Computed values

Calculations on a Ga atom (bonded to 5 O; to 4 O without the defect; 3.81 Å from the defect) at an O vacancy (charge 0; the missing O was bonded to 3 Ga; nearest metals Ga at 1.4 Å, Ga at 1.9 Å, Ga at 2.7 Å, Zn at 3.2 Å and Ga at 3.5 Å) in amorphous Ga-Zn-O with Ga:Zn = 2:1 with r2SCAN meta-GGA (remark: not checked against measurements; a learned potential made the glass; with the core hole its sign may differ) yield an initial-state Ga 1s core-level binding energy shift relative to the Ga average in the defect-free film of -0.10 eV and an initial-state Ga 1s core-level binding energy shift relative to the same atom in the defect-free structure of -0.42 eV.
Calculations on the gas-phase protolysis Ir(acac)(cod) + CH3CH(CH3)OH → Ir(CH3CH(CH3)O)(cod) + Hacac (Hacac: acetylacetone (enol), acac: acetylacetonate, cod: 1,5-cyclooctadiene) with ωB97M-V//ωB97X-D3(BJ) (remark: this method missed its lab check on transition metals' reaction enthalpies) yield a molar reaction enthalpy ΔrH at T = 298 K of 137.6 kJ/mol, a Gibbs free energy of the products relative to the reactants at 100 °C and 1 bar of 135.2 kJ/mol, a Gibbs free energy of the products relative to the reactants at 200 °C and 1 bar of 134.6 kJ/mol, a Gibbs free energy of the products relative to the reactants at 300 °C and 1 bar of 134.1 kJ/mol and a Gibbs free energy of the products relative to the reactants at 400 °C and 1 bar of 133.5 kJ/mol.
Calculations on the elementary step *Ir(CH2CHCH2)(CO)3 + *H → *Ir(CO)3 + *CH3CHCH2 on the Si-terminated (011) surface of IrSi (b < a < c setting) with rev-vdW-DF2 (remark: a lower path, on which other bonds change too, may exist; a much lower path may exist) yield a C-H separation at the saddle point for the nascent bond of 1.48 angstrom, an imaginary frequency of the transition state (magnitude, rigid slab) of 690 cm-1, a net adsorbate charge at the transition state from Bader analysis of -0.36 e and a change in forward activation energy on including zero-point energy of -0.11 eV.
Calculations on a Zn atom (bonded to 4 O at 1.93 to 2.10 Å) in amorphous In-Zn-O with In:Zn = 1:2 (quenched structure 3, no defects) with LAK on r²SCAN geometries (remark: such values missed their lab check; a learned potential made the glass) yield a ⁶⁷Zn quadrupolar coupling constant C_Q of 43.7 MHz.
With rev-vdW-DF2//r²SCAN+rVV10, we obtain for the etch step (*Ge)(*GeH)2GeH + H(g) → Ge-H-Ge, with the radical bridging the two atoms whose bond has parted (H• breaking the Ge-Ge chain bond) on Ge(110), with one H on each top Ge atom (1.36 nm² cell) (remark: not checked against measurements) a ΔE_rxn from isolated reactants to product of -0.65 eV.
With optB88-vdW//rev-vdW-DF2, we obtain for the surface reaction MoI2(ads) + H(ads) → MoI(ads) + HI(ads) on Mo(111) (remark: the same calculation in rev-vdW-DF2 missed its lab check) a barrier height from the separately adsorbed reactants of 2.52 eV.
With r²SCAN-D4/SMD//B3LYP-D4, we obtain for the aqueous oxidation of the Si-B bond of SiF3-BH3⁻ (a cluster model of boron-doped silicon) by peracetic acid (3 further explicit waters, etchant at 1 mol/L, multistep oxidation) (remark: this method missed its lab check) a Gibbs free energy of association of the separated reactants into the reactant complex at 25 °C of 23.4 kJ/mol, a ΔG(separated reactants → intermediate adduct) at 25 °C of 79.2 kJ/mol, a Gibbs free energy change from the free reactants to the second transition state (B–O bond forms as the Si–B and O–O bonds break and hydrogen is transferred) at 25 °C of 69.6 kJ/mol and a ΔGPC relative to isolated reactants (T = 25 °C) of -427.3 kJ/mol.
Calculations on a Hf atom (in C6H17HfN3; bonded to 3 N and C, and to 2 O of the surface) of the adsorbed product of the step O-Hf(NMe2)3* + O → O-Hf(NMe2)2(NMeCH2)* + OH (earlier: Hf(NMe2)4 binds at O-H and loses NMe2 as HNMe2) on OH-terminated m-HfO2(-111) (terminal OH: 2.3 nm⁻², bridging OH: 2.3 nm⁻²) (adsorbate coverage of 0.76 per nm²) with r²SCAN ΔSCF on r²SCAN+rVV10 geometries (remark: not checked against measurements; the product may have lower forms; less sure for a transition metal in a compound) yield a Hf 4f7/2 binding energy shift relative to Hf bonded to 4 N in gas-phase Hf(NMe2)4 of 0.39 eV, an initial-state Hf 4f7/2 binding-energy shift with respect to Hf bonded to 4 N in the gas-phase Hf(NMe2)4 molecule of 1.34 eV and a final-state relaxation contribution to the Hf 4f7/2 XPS shift relative to Hf bonded to 4 N in the gas-phase Hf(NMe2)4 molecule of -0.95 eV.
Calculations on the reaction Co(tmeda)Cl2(g) + 2/3 BH3(g) → Co(s) + CH3N(CH3)CHCHN(CH3)CH3(g) + 2/3 BCl3(g) + 2 H2(g) (tmeda: tetramethylethylenediamine) with ωB97M-V with measured sublimation enthalpies (remark: this method missed its lab check) yield a reaction enthalpy at 298 K of 0.84 eV.
With r²SCAN+rVV10, we obtain for Cr at an interstitial site in BiSbTe3 in No. 10 (atomically ordered alloy) (remark: a lower state may be missing) a number of unpaired spins in charge state +2 of 4, a number of unpaired spins in charge state +1 of 5, a μ_Cr in the PAW sphere at defect charge state q = +2 of 3.44 Bohr magnetons and a μ_Cr in the PAW sphere at defect charge state q = +1 of 3.64 Bohr magnetons.
Calculations on atomic carbon adsorbed on the (111) surface of Rh in No. 225 (step-bound C* with 1 Rh_edge, 1 Rh_terrace and 2 Rh_foot as bonded neighbors, 1 C* per 8.0 Å of close-packed B step (triangular microfacet), unreconstructed vicinal (332), 12.3 Å terraces) with GGA-PBEsol (remark: not checked against measurements) yield a ΔE vs. lowest-energy terrace site of -0.35 eV.
With HSE06 hybrid DFT, we obtain for a defect pair of a Zn-on-Al substitution and a Zn-on-Al substitution in wurtzite AlN in No. 186 (charge +1, spin 3/2, about Cs symmetry, nucleus: N with 3 Al at 1.87 to 1.91 Å and 1 Zn at 1.98 Å, 3.26 Å from the atom with the most spin, mean of 2 alike) an a_iso(¹⁴N) of 3.03 MHz, a ¹⁴N anisotropic hyperfine constant b (A∥ = a + 2b) of 3.73 MHz, a CQ(¹⁴N) of 2.38 MHz, an EFG asymmetry parameter η of 0.19, a N↑ − N↓ in the atom's Voronoi cell of 0.247 electrons and a s-projected spin magnetization within the atom's PAW sphere of 0.007 electrons.
Calculations on CH3CH(CH3)OH(ads) → CH3CH(CH3)O(ads) + H(ads) on acetylacetonate-covered Ru(0001) (2.5 ligands/nm²) (1.59 nm² cell, acac: acetylacetonate) with optB88-vdW//rev-vdW-DF2 (remark: the same calculation in rev-vdW-DF2 missed its lab check on clean surfaces' barriers; the barrier may be too high, as the path starts above the reactants' lowest state; the clean surface's cell may differ in width) yield a ΔΔE_TS (covered − clean, each vs. gas phase) of 0.00 eV.
With harmonic transition-state theory on optB88-vdW//rev-vdW-DF2, we obtain for the reaction Co(tmeda)Cl2* → Co(CH3N(CH2)CH2CH2N(CH3)CH3)Cl2* + H* on Co/Si-terminated CoSi(100) precovered with 3.8 I per nm² (1.56 nm² cell, tmeda: tetramethylethylenediamine) (remark: the same calculation in rev-vdW-DF2 missed its lab check on clean surfaces' barriers; the search may have missed a lower arrangement of the layer; any barrier to entering the layer is left out; may be too fast, as any rise to the separated fragments isn't counted) a log10(reaction probability per collision from the gas) at 300 °C, site blocking by the layer ignored of 0.0.
With r²SCAN+rVV10//rev-vdW-DF2, we obtain for H2O2* on Ir(111) at an acac precoverage of 3.1 nm⁻² (1.61 nm² cell, acac: acetylacetonate) (remark: the same calculation in rev-vdW-DF2 missed its lab check on clean surfaces; the layer has a lower arrangement that the search missed; the search may have missed a lower arrangement of the layer; the clean surface's cell may differ in width; it binds differently on the clean surface) a change in adsorption energy relative to the clean surface (positive = weaker binding) of 0.27 eV.
With HSE06 on r²SCAN geometries, we obtain for rutile GeO2 (P42/mnm) with W/(W+Ge) = 4.17% (1.5×10²¹ cm⁻³) (periodic array of neutral dopants, undoped r2SCAN lattice, site symmetry mmm, no SOC) (remark: not checked against measurements; another form is close in energy, and other methods may prefer it) a mean energy of the second-lowest minority-spin W d level in the conduction band relative to the VBM of 5.98 eV, an E_min − E_VBM of the second-lowest minority-spin W d level in the conduction band of 5.83 eV, a top of the second-lowest minority-spin d level of W in the conduction band relative to EV of 6.26 eV, an occupation of the second-lowest minority-spin W d level in the CB of 0.0 % and a localisation on W of the next-to-lowest minority-spin W d level in the conduction band of 63 %.